Computed values

- cubic Sr3Fe4O9 (Im-3, #204): r2SCAN+U magnetisation with non-collinear order allowed 0.00 T, energy of the FM state above the lowest magnetic order (collinear or noncollinear) 275 meV per magnetic atom
- FeF3 (P6/mmm): r2SCAN meta-GGA magnetisation with non-collinear order allowed 0.00 T, energy of the FM state above the lowest magnetic order (collinear or noncollinear) 179 meV per magnetic atom
- tetragonal K4NaBi11Fe12O38 (I-4m2, #119): r2SCAN+rVV10 magnetisation with non-collinear order allowed 0.00 T, energy of the FM state above the lowest magnetic order (collinear or noncollinear) 229 meV per magnetic atom
- hexagonal FeRhO3 (P6_3/mmc, #194): r2SCAN+U magnetisation with non-collinear order allowed 0.00 T, net magnetization per magnetic atom after relaxation of the spin directions 0.00 μB
- Ca2MnV3O6 (C2/m): r2SCAN meta-GGA magnetisation with non-collinear order allowed 0.03 T, net magnetization per magnetic atom after relaxation of the spin directions 0.08 μB
- Cu2OsSbO6 (R-3): r2SCAN+U magnetisation with non-collinear order allowed 0.00 T, net magnetization per magnetic atom after relaxation of the spin directions 0.00 μB
- rhombohedral Fe3Sb7O14Br2 (R3, #146): r2SCAN+U+rVV10 magnetisation with non-collinear order allowed 0.00 T, net magnetization per magnetic atom after relaxation of the spin directions 0.00 μB
- trigonal MnFeIn2O6 (P31m, #157): r2SCAN+U magnetisation with non-collinear order allowed 0.00 T, net magnetization per magnetic atom after relaxation of the spin directions 0.00 μB
- Fe3Rh7O15 (P63/mcm): r2SCAN+U magnetisation with non-collinear order allowed 0.00 T, energy of the FM state above the lowest magnetic order (collinear or noncollinear) 319 meV per magnetic atom
- tetragonal Mn2FeGe (P4/mmm, #123): r2SCAN meta-GGA magnetisation with non-collinear order allowed 1.06 T, energy of the FM state above the lowest magnetic order (collinear or noncollinear) 68 meV per magnetic atom
- hexagonal Mg2Fe3SbO9 (P6_3/mcm, #193): r2SCAN+U magnetisation with non-collinear order allowed 0.00 T, net magnetization per magnetic atom after relaxation of the spin directions 0.00 μB
- monoclinic NaLaTaMoO6 (P2_1, #4): r2SCAN meta-GGA magnetisation with non-collinear order allowed 0.00 T, net magnetization per magnetic atom after relaxation of the spin directions 0.00 μB
- monoclinic Fe2W3O12 (Pc, #7): r2SCAN+U magnetisation with non-collinear order allowed 0.00 T, net magnetization per magnetic atom after relaxation of the spin directions 0.00 μB
- hexagonal FeInO3 (P63/mmc): r2SCAN+U magnetisation with non-collinear order allowed 0.00 T, net magnetization per magnetic atom after relaxation of the spin directions 0.00 μB
- rhombohedral Fe3InRh2O9 (R-3c, #167): r2SCAN+U magnetisation with non-collinear order allowed 0.00 T, net magnetization per magnetic atom after relaxation of the spin directions 0.00 μB
- trigonal FeSc2AlO6 (P31m, #157): r2SCAN+U magnetisation with non-collinear order allowed 0.00 T, net magnetization per magnetic atom after relaxation of the spin directions 0.00 μB